First-principles data

Ni₂In₂O₇ (nickel indium oxide) (Fd3̄m); r²SCAN+U; mass per unit volume 6.90 g/cc; energy relative to competing phases 44 meV atom⁻¹
La₅Rh₃ intermetallic (I4̄); DFT-r2SCAN; mass per unit volume 7.30 g/cc; energy relative to competing phases -9 meV atom⁻¹; cohesive energy 5.17 eV atom⁻¹; DOS(E_F) 0.68 per eV per atom
Mn₃Te (manganese telluride) (P1̄); DFT-r2SCAN; mass per unit volume 6.41 g/cc; energy relative to competing phases 317 meV atom⁻¹; cohesive energy 2.98 eV atom⁻¹; DOS(E_F) 0.28 per eV per atom
La₂Nb₂O₁₂SrW (P2₁/c); DFT-r2SCAN; mass per unit volume 5.98 g/cc; energy relative to competing phases 13 meV atom⁻¹; cohesive energy 6.82 eV atom⁻¹
MgIn₂Ga₂O₇ (magnesium indium gallium oxide) (P6₃mc); DFT-r2SCAN; mass per unit volume 6.05 g/cc; energy relative to competing phases 33 meV atom⁻¹; cohesive energy 4.81 eV atom⁻¹
BaPd₃Hf₄O₁₂ (barium palladium hafnium oxide) (Im3̄); r²SCAN+rVV10; mass per unit volume 9.26 g/cc; energy relative to competing phases 111 meV atom⁻¹; cohesive energy 6.57 eV atom⁻¹
Cs₇ORb₂Te (Cmcm); DFT-r2SCAN; mass per unit volume 2.36 g/cc; energy relative to competing phases 75 meV atom⁻¹; cohesive energy 1.64 eV atom⁻¹; DOS(E_F) 0.47 per eV per atom
Cs₂YAuBi₂ intermetallic (Ibam); DFT-r2SCAN; mass per unit volume 6.23 g/cc; energy relative to competing phases 133 meV atom⁻¹; cohesive energy 2.86 eV atom⁻¹
Sr₆Ni₅O₁₅ (strontium nickel oxide) (R3̄); r²SCAN+U; mass per unit volume 5.45 g/cc; energy relative to competing phases 5 meV atom⁻¹
LiSrAl₂ intermetallic (Cmcm); r²SCAN+rVV10; mass per unit volume 2.61 g/cc; energy relative to competing phases 74 meV atom⁻¹; cohesive energy 2.94 eV atom⁻¹; DOS(E_F) 0.33 per eV per atom
YCrB4-type AlB₄Ho; DFT-r2SCAN; mass per unit volume 6.46 g/cc; energy relative to competing phases -5 meV atom⁻¹; DOS(E_F) 0.09 per eV per atom
orthorhombic copper germanate; DFT-r2SCAN; mass per unit volume 5.03 g/cc; energy relative to competing phases 36 meV atom⁻¹; cohesive energy 4.62 eV atom⁻¹ [experiment: density 5.11 g/cm³]
AsIn₃Se₄Zn (R3m); r²SCAN+rVV10; mass per unit volume 5.07 g/cc; energy relative to competing phases 17 meV atom⁻¹; cohesive energy 3.25 eV atom⁻¹
Ca7Si16O39 (P-3); DFT-r2SCAN; mass per unit volume 2.37 g/cc; energy relative to competing phases 78 meV atom⁻¹; cohesive energy 6.31 eV atom⁻¹
CaSn₂S₄ (calcium tin sulfide) (Cmmm); r²SCAN+rVV10; mass per unit volume 4.17 g/cc; energy relative to competing phases 196 meV atom⁻¹; cohesive energy 3.95 eV atom⁻¹; DOS(E_F) 0.26 per eV per atom
Mg₈Pd₉Sn₈ intermetallic (F4̄3m); DFT-r2SCAN; mass per unit volume 6.93 g/cc; energy relative to competing phases -5 meV atom⁻¹; cohesive energy 3.63 eV atom⁻¹; DOS(E_F) 0.45 per eV per atom
Ca4YAsS4 (Immm); r²SCAN+rVV10; mass per unit volume 3.23 g/cc; energy relative to competing phases 60 meV atom⁻¹; cohesive energy 5.15 eV atom⁻¹
CuZn intermetallic (P2₁3); DFT-r2SCAN; mass per unit volume 8.36 g/cc; energy relative to competing phases 62 meV atom⁻¹; cohesive energy 2.73 eV atom⁻¹; DOS(E_F) 0.29 per eV per atom [experiment: CuZn (zhanghengite, Pm-3m): density 8.32 g/cm³ (calculated from X-ray cell)]
AgBi5S8 (C2/m); DFT-r2SCAN; mass per unit volume 6.53 g/cc; energy relative to competing phases 2 meV atom⁻¹; cohesive energy 3.11 eV atom⁻¹
BaBi₄Sn₄O₁₅ (barium bismuth tin oxide) (Cmc2₁); DFT-r2SCAN; mass per unit volume 8.14 g/cc; energy relative to competing phases 68 meV atom⁻¹; cohesive energy 4.49 eV atom⁻¹
zinc-blende GeSi (F-43m); r²SCAN+rVV10; mass per unit volume 3.95 g/cc; energy relative to competing phases 14 meV atom⁻¹; cohesive energy 4.43 eV atom⁻¹
Cs₇NaPb₈ intermetallic (Pa3̄); r²SCAN+rVV10; mass per unit volume 5.60 g/cc; energy relative to competing phases 8 meV atom⁻¹; cohesive energy 2.35 eV atom⁻¹
orthorhombic magnesium germanium nitride; DFT-r2SCAN; mass per unit volume 4.42 g/cc; energy relative to competing phases -255 meV atom⁻¹; cohesive energy 4.53 eV atom⁻¹ [experiment: density 4.41 g/cm³ (X-ray density, X-ray powder diffraction)]
Ca₂Fe₂N₃ (calcium iron nitride) (C2/m); DFT-r2SCAN; mass per unit volume 4.20 g/cc; energy relative to competing phases 6 meV atom⁻¹; cohesive energy 4.71 eV atom⁻¹
Fe₃GaGeTe₃ (R3m); DFT-r2SCAN; mass per unit volume 6.23 g/cc; energy relative to competing phases 32 meV atom⁻¹; cohesive energy 3.60 eV atom⁻¹; DOS(E_F) 0.33 per eV per atom
Mg₅Hf₇Zr₂N₁₄ (magnesium hafnium zirconium nitride) (C2/m); DFT-r2SCAN; mass per unit volume 9.16 g/cc; energy relative to competing phases 31 meV atom⁻¹; cohesive energy 6.43 eV atom⁻¹; DOS(E_F) 0.18 per eV per atom
NaCaGaNF (P4/nmm); DFT-r2SCAN; mass per unit volume 3.74 g/cc; energy relative to competing phases 42 meV atom⁻¹; cohesive energy 3.99 eV atom⁻¹; DOS(E_F) 0.08 per eV per atom
chalcopyrite BeGeN₂; DFT-r2SCAN; mass per unit volume 4.95 g/cc; energy relative to competing phases -158 meV atom⁻¹; cohesive energy 5.07 eV atom⁻¹
AsIZn₂ (Pna2₁); DFT-r2SCAN; mass per unit volume 5.05 g/cc; energy relative to competing phases -2 meV atom⁻¹; cohesive energy 2.18 eV atom⁻¹
ClLiSZn (R3m); DFT-r2SCAN; mass per unit volume 2.87 g/cc; energy relative to competing phases 69 meV atom⁻¹; cohesive energy 3.28 eV atom⁻¹
HfZn2In (P4/mmm); DFT-r2SCAN; mass per unit volume 9.93 g/cc; energy relative to competing phases -12 meV atom⁻¹; cohesive energy 3.18 eV atom⁻¹; DOS(E_F) 0.30 per eV per atom
InTaBr3 (R-3); DFT-r2SCAN; mass per unit volume 5.97 g/cc; energy relative to competing phases 49 meV atom⁻¹; cohesive energy 3.73 eV atom⁻¹